Computed values

The band of the antisymmetric N-H stretch of weakly hydrogen-bonded NH2 bonded to Al (4 modes per cell) at the reacting site after the step N-H* + MoO2Cl2 → N-MoO2Cl* + HCl on (101̄0) face of AlN whose topmost Al atoms each carry one NH₂ and whose topmost N atoms each carry one H (in-plane cell area of 0.9 nm²) was studied in r²SCAN+rVV10 (remark: the product may have lower forms), where its harmonic wavenumber (intensity-weighted mean) equals 3529 cm-1 and its harmonic wavenumber with D in place of H equals 2595 cm-1.

Within DFT (r2SCAN), grain-boundary N in bcc W, S3 (111)[11̄0] symmetric tilt boundary (1 solute atom per 0.70 nm²) (remark: only its sign was checked against measurements) is found to have a Rice-Wang change in the work of separation per solute atom (negative if embrittling) (solute at its most stable site on either fracture surface) of 0.20 eV and a change in the work of separation per area (solute at its most stable site on either fracture surface) of 0.05 J/m².

Within transition-state theory on r²SCAN+rVV10, the reaction Ru(tmm)(CO)3 → Ru(tmm)(CO)2* + CO* (Ru(tmm)(CO)3 = tricarbonyl(trimethylenemethane)ruthenium) at a full inhibitor layer of ethanol (bound by EtOH → C2H5O* + ½ H2; 5.4 per nm²) on clean cobalt (0001) surface (1.47 nm² supercell, gas pressure 10 Pa) (remark: not checked against measurements; a spectator ligand has slipped on or left its metal; from a constrained structure, not a true saddle; the inhibitors move aside, over an unknown barrier; the product can fall back, so it assumes a further step that takes 1 s; the top may be a constrained point on the way into the layer; with estimated vibrations) is found to have a log10 of the net rate per site in s⁻¹, ignoring competing reactions (150 °C) of -14.3, a log10 of the net rate per site in s⁻¹, ignoring competing reactions (250 °C) of -12.7 and a log10 of the net rate per site in s⁻¹, ignoring competing reactions (350 °C) of -13.1.

Within LAK + Boltzmann transport with a constant mean free path, AuTe₂Cl [Cmcm] (r²SCAN meta-GGA geometry, axes labelled b, c, a from longest to shortest) (remark: not checked against measurements; without dispersion, so weakly bound layers or chains may lie too far apart; its Fermi surface is small, so slight doping could change this greatly) is found to have a transverse orbital magnetoresistance Δρ/ρ (averaged over three axes, with field times mean free path at 100 T nm) of 4.2 %, a transverse orbital magnetoresistance Δρ/ρ (averaged over three axes, with field times mean free path at 1000 T nm) of 230 %, a longitudinal orbital magnetoresistance Δρ/ρ (averaged over three axes, with field times mean free path at 100 T nm) of 2.2 % and a longitudinal orbital magnetoresistance Δρ/ρ (averaged over three axes, with field times mean free path at 1000 T nm) of 42 %.

outward migration of oxygen at Rh(111) (1.8 O atoms/nm², from the lowest-energy site at a depth of 2.15–4.3 Å to the lowest-energy site within 2.15 Å below the surface) was studied in rev-vdW-DF2 + harmonic transition-state theory, where its log10 of the rate constant in s⁻¹ (200 °C) equals -6.0, its log10 of the rate constant in s⁻¹ (300 °C) equals -2.6 and its log10 of the rate constant in s⁻¹ (400 °C) equals -0.2.

Within PBE0-D3(BJ)//ωB97X-D3(BJ), Cl atom loss from gaseous MoClI to form MoI (remark: not checked against measurements) is found to have a bond dissociation energy at 0 K of 3.81 eV.

Within harmonic transition-state theory on r²SCAN+rVV10//rev-vdW-DF2, c-[C(CHC)CCCHCH]* → CCHCHC(C)CHC* on Ru(0001) (remark: the same calculation in rev-vdW-DF2 missed its lab check on barriers) is found to have a log10 of the forward rate constant in s⁻¹ (200 °C) of 7.9, a log10 of the forward rate constant in s⁻¹ (300 °C) of 9.0, a log10 of the forward rate constant in s⁻¹ (400 °C) of 9.8 and a log10 of the backward rate constant in s⁻¹ (300 °C) of 0.5.

Within B2GP-PLYP-D3(BJ)//ωB97X-D3(BJ), gaseous aniline is found to have a vertical ionization energy of 7.99 eV and an adiabatic ionization energy of 7.68 eV.